According to PBEsol+D3(BJ), a neutral V_{N} center (site 2 of 2) in In6N2PAs3 (P1) (24-atom simulation cell, with respect to the elemental phases) (remark: doubtful: it includes the strain energy of another functional's geometry) has a formation energy of 0.90 eV.
At the BEEF-vdW level, Sc2In2GaN5 (Immm) shows a mean electron effective mass of 0.14 m_e.
At the r2SCAN+SOC level, a neutral Cu_{Al} center in PtCu2Al (C2/m) (36-atom simulation cell, with respect to the elemental phases) (remark: doubtful: it includes the strain energy of another functional's geometry) shows a formation energy of 1.04 eV.
According to DFT (r2SCAN), Pt3Cu2(0001) surface (R-3m) (thickness t = 10.8 Å) has a mean distance to the nearest neighbour of 2.634 Å, a distance between the film's outermost nuclei of 8.473 Å and a shortest distance between two atoms of 2.631 Å.
According to DD-r2SCANH, In2PAs (Pmn21) has a calculated widest gap near the Fermi level of 0.834 eV and a calculated gap between filled and empty levels of 0.834 eV.
At the PET-OMat-S (machine-learned potential) level, VMn5Ga4(110) surface (P4/mmm) (thickness t = 4.0 Å) shows a surface energy of 1.40 J/m2.
According to DFT (PBEsol), Mo4Cr3(100) surface (I4/mmm) (thickness t = 6.0 Å) has a density of states within about 0.2 eV of the Fermi level of 1.321 states/eV per atom.
According to DFT (r2SCAN), a neutral V_{Ge} center (site 2 of 10) in Ge10SiC (Cm) (36-atom simulation cell) has a mean outward shift of the defect site's first shell of neighbours of -0.330 Å and a largest shift of a host atom of 0.512 Å.
At the hybrid DFT (HSE06) level, LaInO(100) surface (P4/nmm) (thickness t = 8.1 Å) shows a work function of 2.83 eV.
At the DFT (PBEsol) level, a Zn_{Cd} center (next to 1 S and 3 Se) in MgCd5S2Se4 (R3) (1 out of 10) shows a substitution energy of -0.21 eV.
According to DFT (r2SCAN), pyrite-type ruthenium diselenide(001) surface (thickness t = 12.0 Å) has a surface energy of 1.05 J/m2.
At the DFT (r2SCAN) level, Mg2Zn2Se3Te(010) surface (Cm) (thickness t = 10.4 Å) shows a surface energy of 0.43 J/m2.
According to SevenNet-0 (machine-learned potential), As substituting for P in RbKAuP (Ama2) (1 in 8) has a substitution energy of -0.01 eV.
According to DFT (r2SCAN), BaPbAl4O8 (Pm) has a bulk modulus of 82 GPa.
According to vdW-DF2, Pb substituting for Sn in TaSnS3Se (P3m1) (1 in 4) has a density of states within about 0.4 eV of the Fermi level of 0.405 states/eV per atom.
At the DFT (PBEsol) level, Ga6AlN7 (I-4m2) shows a bulk modulus of 190 GPa.
According to SOGGA, NbAu2Zn3(101) surface (P4/mmm) (thickness t = 8.3 Å) has a work function of 4.72 eV.
At the r2SCAN+SOC level, a neutral In_{Sr} center (site 1 of 2) in Sr3ScIn12 (P4/mmm) (32-atom simulation cell) shows a density of states within about 0.4 eV of the Fermi level of 0.477 states/eV per atom.
At the EAM (force field) level, Ni3Fe4Cu (Cmmm) shows a shear modulus (Hill average) of 49.27 GPa, a Young's modulus (Hill average) of 131.6 GPa, a highest zone-centre vibration of the computed cell of 293.0 cm⁻¹, a Poisson's ratio (Hill average) of 0.336, a longitudinal speed of sound in a polycrystal of 4.882 km/s and a transverse speed of sound in a polycrystal of 2.429 km/s.
According to hybrid DFT (HSE06), a neutral Nb_{Co} center in NbRhCo4 (F-43m) (24-atom simulation cell) has a density of states within about 0.4 eV of the Fermi level of 0.386 states/eV per atom, a spin polarisation near the Fermi level of -36.87 %, a net spin moment of the cell of 25.6 μB and a largest spin moment on one atom of 2.194 μB.
At the HSE06+D3 level, a sheet of HgI2 (I41/amd) (2 layers) shows a cleavage energy of 0.17 J/m2.
According to HSE06+D3, Sn2SiGeS4Se4 (P1) has a mean distance from Si to its 6 nearest neighbours of 2.416 Å.
According to DFT (LDA), FePd3Cu (Cmcm) has a net magnetic moment of 0.78 μB/atom.
According to DFT (r2SCAN), a neutral V_{Ti} center in titanium trialuminide (R-3m) (36-atom supercell, Ti-rich conditions) has a formation energy of 2.53 eV.
According to PET-OMat-S (machine-learned potential), IrNi6CuAg4 (Imm2) has a transverse speed of sound in a polycrystal of 2.208 km/s and an elastic Debye temperature of 310.7 K.
At the DFT (r2SCAN) level, Al2PAs (P-6m2) shows a lattice constant a of 3.667 Å and a lattice constant c of 5.843 Å.
At the PET-OMAD-S (machine-learned potential) level, a Cd_{W} center in hexagonal tungsten monocarbide (1 out of 18) shows a substitution energy of 5.31 eV.
According to WC, tricesium hexafluoroscandate (Fm-3m) (remark: doubtful: it includes the strain energy of another functional's geometry) has a formation energy of -3.27 eV/atom.
At the DFT (r2SCAN) level, Ru substituting for Fe in FePd3 (P63/mmc) (1 in 6) shows a density of states within about 0.4 eV of the Fermi level of 0.667 states/eV per atom, a spin polarisation near the Fermi level of -42.82 %, a net spin moment of the cell of 24.94 μB and a largest spin moment on one atom of 3.598 μB.
At the HSE12s level, TaW4Mo4(100) surface (I4/mmm) (thickness t = 14.2 Å) shows a work function of 4.09 eV.
At the DFT (r2SCAN) level, an O_{C} center (next to 3 Nb and 3 Ti) in TiNb3C2N2 (R3m) (1 out of 8) shows a lattice constant a of 3.120 Å, a lattice constant c of 30.61 Å, a mean distance from the doped site to its 6 nearest neighbours of 2.268 Å and a change in volume per atom of -0.070 %.
At the GFN1-xTB (tight binding) level, SiGeC2 (Pmn21) shows a calculated band gap of 2.81 eV.